CoWTa2 (Fm-3m, cubic); DFT-PBEsol; ΔE_f: -0.07 eV per atom
Li2Sr2SiGe (P4mm, tetragonal); WC; ΔE_f: -0.37 eV per atom
Ca2AuAl7 (P4mm); DFT-PBEsol; ΔE_f: -0.36 eV per atom
SrMg2S3 (P-3m1); OFR2; mean atomic volume: 20.1 Å³ per atom
SnCdCu2SeTe3 (Cm, monoclinic); DFT-r2SCAN (remark: doubtful: the gap is so narrow that the bands may be crossed or inverted); calculated E_gap: 0.10 eV
Cd4MgO5 (I-4, tetragonal); DFT-HSE06; calculated E_gap: 1.63 eV
AgScMg2 (F-43m, cubic); r²SCAN+SOC; mean atomic volume: 20.0 Å³ per atom
Sn3Te2Se (R32, rhombohedral); HISS; lowest zone-centre optic mode frequency (negative when imaginary): -115.3 cm-1
PtRhZr (P63/mmc, hexagonal), on the lattice of TiRhPt; revTPSS; density of electronic states g(E) within roughly 0.2 eV on either side of the Fermi level: 0.536 states/eV per atom
CaRbBr3 (Pm-3m, cubic); DFT-r2SCAN; calculated lowest direct bandgap: 5.122 eV
SnAu2MgTe4 (I-4, tetragonal); SevenNet-l3i5 (machine-learned potential); modulus of rigidity (Hill average): 10.60 GPa; VRH-averaged elastic modulus E: 29.43 GPa; elastic constant C11: 52.09 GPa; elastic constant C12: 38.86 GPa; elastic constant C13: 39.32 GPa; elastic constant C33: 53.54 GPa
ScSe2 (P-1, triclinic); DFT-r2SCAN; a-axis lattice constant: 3.891 Å; lattice parameter b: 5.368 Å; c: 7.389 Å; D_calc: 4.591 g/cm^3; mean distance to the closest neighbouring atom: 2.580 Å; average distance from Se to the nearest atom: 2.529 Å
PbSi7C2Ge6 (Imm2, orthorhombic); DFT-HSE06; ΔE_f: 0.44 eV per atom
Au2Ni4MnMgN2 (I4/mmm, tetragonal), -1% biaxial strain in the (100) plane; DFT-r2SCAN (remark: not the ground state); net magnetic moment μ: 0.38 μB/atom
Sn2ZnMg3O8 (R-3m, rhombohedral); DD-r²SCANH+SOC; calculated lowest direct bandgap: 4.369 eV
Zn2Sc (P-62m, hexagonal); DFT-r2SCAN; D_calc: 5.729 g/cm^3; mean distance to the closest neighbouring atom: 2.653 Å; a-axis lattice constant: 7.034 Å; c: 3.566 Å; minimum Zn–neighbor distance d_min: 2.568 Å